Calculated properties

According to DFT-r2SCAN, In24Sn5 (I-43m) has a magnetic moment of 0.00 μB/atom. At the DFT-r2SCAN level, MnSiB (P21/m) (remark: the magnetic order is undecided) shows a magnetic moment of 0.00 μB/atom.